At the r2SCAN+U level, Ac2NiCoO6 in R-3 shows a formation enthalpy of -2.53 eV/atom.

At the DFT (r2SCAN) level, In2Mg4La in P42/mnm shows an average volume of lanthanum atoms by Bader partitioning of 27.3 Å3, an average volume of magnesium atoms by Bader partitioning of 11.3 Å3 and an average volume of indium atoms by Bader partitioning of 52.6 Å3.

According to DFT (r2SCAN), Al2Y6C in Fm-3m has an atomic volume of 25.4 Å³ per atom.

According to DFT (r2SCAN), YSeF in P21/m has an effective mass of electrons of 1.00 m_0.